Calculated properties

When monoclinic Ca-Cu-Ga compound Ca₂Cu₃Ga (space group Cm) is calculated with PBEsol, the enthalpy of formation is -0.21 eV/atom.
We ran PET-OMat-S (machine-learned potential) on orthorhombic Ni-Au-Pd compound Ni₅AuPd₂ (space group Cmmm) and found that its enthalpy of formation is 0.06 eV/atom.
We ran N12 on orthorhombic Hf-Cu-Ga-Al compound HfCuGaAl (space group Pmmm) and found that its enthalpy of formation is -0.41 eV/atom.
When TiTa3Nb2C6 (space group P3m1) is calculated with MACE-MPA-0 (machine-learned potential), the enthalpy of formation is -0.67 eV/atom.
When monoclinic strontium silver gold oxide Sr₂AgAuO₄ (space group C2/m) is calculated with HSE06, the enthalpy of formation is -1.50 eV/atom.
When half-Heusler LaPtBi (space group F4̄3m) is calculated with PBEsol, the enthalpy of formation is -1.03 eV/atom.
When rhombohedral cesium yttrium telluride CsYTe₂ (space group R3m) is calculated with revTPSS (remark: doubtful: it includes the strain energy of another functional's geometry), the enthalpy of formation is -1.48 eV/atom.
We ran r2SCAN on orthorhombic radium gold chloride RaAu₂Cl₆ (space group Immm) and found that its enthalpy of formation is -1.20 eV/atom.
We ran PBEsol on triclinic zinc zirconium lead oxide ZnZrPbO₅ (space group P1̄) and found that its enthalpy of formation is -1.91 eV/atom.
When Sr4BaTe5 (space group I4/mmm) is calculated with MACE-MPA-0 (machine-learned potential), the enthalpy of formation is -1.76 eV/atom.
We ran OFR2 on Hf3TiGa4Sb4 (space group I4mm) and found that its enthalpy of formation is -0.36 eV/atom.
We ran PBEsol on orthorhombic P2 Se5 (space group Fdd2) and found that its enthalpy of formation is 0.03 eV/atom.
We ran PET-OMAD-S (machine-learned potential) on trigonal S1 Se2 Te3 Zn6 (space group P3m1) and found that its enthalpy of formation is -0.52 eV/atom.
When Mg3Hg3S4Se2 (space group P3m1) is calculated with vdW-DF3-opt2, the enthalpy of formation is -0.85 eV/atom.
When Sr2Si3GeO10 (space group P-1) is calculated with PBEsol, the enthalpy of formation is -2.74 eV/atom.
When Al8Ga (space group I4/mmm) is calculated with r2SCAN, the enthalpy of formation is 0.02 eV/atom.
When tetragonal In-Hf-Zn compound InHfZn (space group I4mm) is calculated with HSE06, the enthalpy of formation is -0.10 eV/atom.
We ran PBEsol on orthorhombic zirconium titanium nitride Zr₂TiN₃ (space group Immm) and found that its enthalpy of formation is -1.88 eV/atom.
We ran r2SCAN on trigonal Al2 In4 P1 Sb5 (space group P3m1) and found that its enthalpy of formation is -0.24 eV/atom.
We ran SCAN+rVV10 on tetragonal indium aluminum phosphide InAl₄P₅ (space group I4̄) (remark: doubtful: it includes the strain energy of another functional's geometry) and found that its enthalpy of formation is -0.65 eV/atom.
When tetragonal Ta-Pd-Al compound TaPd₆Al (space group P4/mmm) is calculated with AM05, the enthalpy of formation is -0.62 eV/atom.
When triclinic Cd1 In2 N8 P2 Zn3 (space group P1) is calculated with WC (remark: doubtful: it includes the strain energy of another functional's geometry), the enthalpy of formation is -0.46 eV/atom.
We ran PBEsol on rhombohedral lithium calcium magnesium bromide Li₂CaMgBr₆ (space group R3) and found that its enthalpy of formation is -1.80 eV/atom.
We ran r2SCAN+SOC on tetragonal Ba-Mg-Ag-Al compound BaMg₂AgAl (space group I4mm) and found that its enthalpy of formation is -0.17 eV/atom.